Calculated properties

formula	symmetry	case	method	lowest optical-branch frequency at the BZ center (negative for an imaginary mode) [cm⁻¹]
TiNi$_{2}$Si$_{2}$	I4/mmm, tetragonal	-	HSE06	150.5
LiAuH$_{2}$	R-3m, rhombohedral	uniaxial [11-20] strain of -1%	r²SCAN	223.0
CoCu$_{2}$In$_{2}$	P3m1, trigonal	at the lattice parameters of CoAu$_{2}$In$_{2}$	GGA-PBEsol	68.52
Ag$_{2}$Si	R-3m, rhombohedral	-	HSE06	44.54